Task: estimate the r²SCAN result for Cd2BeSTe2 [Cm, monoclinic].
Answer: mean distance from the Be site to its first shell of neighbours 2.064 Å

Q: What does r²SCAN give for BeCd3Te3S [Cm] (remark: doubtful: a label or description may not fit the structure that was computed)?
A: The mean distance from the Be site to its first shell of neighbours is 2.095 Å.

Q: What does r²SCAN give for Be4Cd2SOTe4 [C2, monoclinic]?
A: The mean distance from the Be site to its first shell of neighbours is 2.267 Å.